| formula | space group | case | experimental value | theory | remark | result |
|---|---|---|---|---|---|---|
| TiCu | P3m1 | - | - | EAM (force field) | - | lowest q = 0 optical phonon frequency ν_opt (minus sign if imaginary) 34.68 cm-1 |
| Co2AsI | - | sheet | - | PW91 | doubtful | workfunction 4.23 eV |
| Hf3Zr2C5 | C2/m | +1.6% uniaxial strain along [001] | - | GGA-PBE | - | distance from carbon to the furthest atom in its first coordination sphere 2.357 Å; average lateral strain -0.331 % |
| Ag2VNbO6 | Fm-3m | - | - | GGA-PBEsol | - | calculated Eg^dir 0.350 eV |
| L12 PaIr3 | - | - | - | optB86b-vdW | - | calculated electronic band gap 0.00 eV |
| trigonal MgCd2CuS4 | P3m1 | - | - | PET-OMat-S (machine-learned potential) | without LO-TO splitting | highest-frequency Γ mode without LO–TO splitting 342 cm-1 |
| rhombohedral ordered In0.5Ga0.5Se0.5Te0.5 | R3m | - | - | rev-vdW-DF2 | - | calculated electronic band gap 0.20 eV |
| cubic CuO2 | Fd-3m | - | - | r2SCAN+D3(BJ) | - | net magnetization 0.33 Bohr magnetons per atom |
| trigonal SnO2 | P3_221 | - | - | GGA-PBEsol | doubtful | orientationally averaged effective hole mass (harmonic average) 3.904 m_e |
| 21R-SiC | R3m | - | - | GFN1-xTB (tight binding) | - | relative energy vs. the P63mc polymorph -2.02 meV atom⁻¹ |
| GeSSe | P3m1 | - | - | PBE+D3(BJ) | - | lowest q = 0 optical phonon frequency ν_opt (minus sign if imaginary) 143.1 cm-1 |
| rhombohedral ordered MgSn0.5Si0.5O3 | R3 | in the Mg2GeSiO6 lattice | - | MACE-MPA-0 (machine-learned potential) | - | lowest q = 0 optical phonon frequency ν_opt (minus sign if imaginary) 205.6 cm-1 |
| HfTiO4 | P21 | - | HfTiO4 (orthorhombic, Pbcn): optical gap 3.42 eV (film, annealed, indirect allowed transition, XPS Hf:Ti 0.38:0.62, optical absorption) | DFT-LDA | - | calculated electronic band gap 2.48 eV |
| rhombohedral ordered Mg0.5Zn0.5Te | R3m | - | - | GGA-PBEsol | - | E_form -0.59 eV per atom |
| tetragonal MnCo4Ni3 | P-4m2 | under biaxial strain of -1.5% in the (100) plane | - | PET-OMat-S (machine-learned potential) | - | energy difference ΔE with respect to the unstrained lattice 3.742 meV atom⁻¹; average of the two in-plane principal stresses (tension taken as positive) -3.764 GPa |
| monoclinic In5S5Cl | P2_1/m | (001) biaxial strain, ε∥ = +2.25%, ε⊥ = 0 | - | GGA-PBE | - | nearest-neighbor distance averaged over all atoms 2.668 Å; minimum distance from S to its nearest neighbors 2.541 Å; distance from sulfur to the furthest atom in its first coordination sphere 2.765 Å |